DFT results

| Formula | Functional | Log10 of the holes per cm³ | Acceptor level [eV] | Log10 of the compensating charge per cm³ | Supersaturation [eV] |
|---|---|---|---|---|---|
| CuI with Li impurities at 10^18 cm⁻³, grown at 225 °C under conditions corresponding to 0.7 on a scale from anion-poor (0) to anion-rich (1) | VASP (PBEsol with hybrid band edges) | 18.65 | 0.150 | 16.84 | -0.318 |